| formula | system | functional | remark | infrared intensity per cell for polarization perpendicular to the surface [km/mol] |
|---|---|---|---|---|
| α-cristobalite SiO2(101) surface with 4.9 single silanol groups per nm² | band of the symmetric C-H stretch of CH3 bonded to C (mixed with the symmetric C-H stretch of CH2 bonded to C and N; 2 modes per cell) at the reacting site after the step O-H* + SiMe3(NEt2) → O-SiMe2(NEt2)* + CH4, in-plane cell area of 1.6 nm² | rev-vdW-DF2 | not checked against measurements; the product may have lower forms | 12 |
| (110)-oriented silicon with hydrogen surface termination outside the reaction site | band of the symmetric N-H stretch of NH2 bonded to Si (one mode per cell) at the reacting site after the step NH3(g) → NH2* + H* (at two bonded surface atoms (bare Si and bare Si)), in-plane cell area of 1.3 nm² | DFT-PBEsol | not checked against measurements; the product may have lower forms | 0.7 |